Simulation summary

crystal; space group; case; method; remark; bulk modulus [GPa]
CoPd5; Cmmm, No. 65; -; EAM (force field); -; 203
Ir2RhCo4Ni; P4/mmm, No. 123; -; MACE-MPA-0 (machine-learned potential); -; 242
Mg3BN3; P63/mmc; -; PET-OMat-S (machine-learned potential); -; 100
In4CuO7; C2/m; -; DFT-PBEsol; -; 110
SrPbO2; P-3m1, No. 164; -; MACE-MPA-0 (machine-learned potential); -; 77
Pb4SnS3Se2; I4/mmm, No. 139; -; N12; -; 52
Sc2Mn3Fe; P63/mmc, No. 194; -; DFT-PBEsol; -; 179
C4H20B4I2N2O6; P-1; at 3 GPa; r2SCAN+D3(BJ); -; 30
VTi5Al2; R-3m, No. 166; -; MACE-MPA-0 (machine-learned potential); -; 126
RuZn7; Fm-3m; -; PET-OMat-S (machine-learned potential); -; 100
Fe4PtPdNi2; Cmmm, No. 65; at p = 10 GPa; DFT-r2SCAN; -; 239
CS2; P42/mnm, No. 136; at p = 0.5 GPa; PET-OMAD-S+D3(BJ) (machine-learned potential); -; 10
ZnPbTe2; P4/mmm, No. 123; -; DFT-PBEsol; -; 49
MgAl2Se2Te2; C2, No. 5; -; DFT-HSE06; -; 36
CaLaGaSn; Amm2, No. 38; -; DFT-r2SCAN; -; 51
Sc2FeCo3; R-3m; -; DFT-r2SCAN; doubtful; 138
B7AlAs2Sb6; Pm, No. 6; -; PET-MAD-S 1.6 (machine-learned potential); -; 97
Nb4W3Mo2; P-3m1, No. 164; -; MACE-MPA-0 (machine-learned potential); -; 276
TiGa7; Fm-3m; on the lattice of TiAl7; HSEsol; -; 97
PtTe2; Pa-3, No. 205; -; DFT-r2SCAN; -; 100
Cd5Zn2S6Se; R3m, No. 160; -; Stillinger-Weber (force field); -; 68
AlO; P41212, No. 92; same cell size and shape as GaO; DFT-PBEsol; -; 81
CaLu3Se4; Cmmm, No. 65; same cell size and shape as CaLa3Se4; DFT-r2SCAN; -; 24
GeSc2S4; I-4m2, No. 119; -; PET-OMAD-S (machine-learned potential); -; 71
SrCd3Al2; P6/mmm; -; DFT-HSE06; -; 46
Pb2Ge4SeTe5; C2/m; -; SevenNet-0 (machine-learned potential); -; 38
BeCu4S5; R3m; -; PET-OMat-S (machine-learned potential); -; 84
FePd6Cu; P4/mmm, No. 123; -; PET-OMat-S (machine-learned potential); -; 146
CaRhS3; Cmcm, No. 63; -; SevenNet-l3i5 (machine-learned potential); doubtful: it relaxed to a cell whose proportions differ from the given one's by over 8%; 75
Co2Ag2Ni; I4mm, No. 107; -; PET-OMat-S (machine-learned potential); -; 131
CsRbAgBi; P21/m, No. 11; -; DFT-HSE06; -; 14
Sc4FePd; P4/mmm, No. 123; -; PET-OMat-S (machine-learned potential); -; 67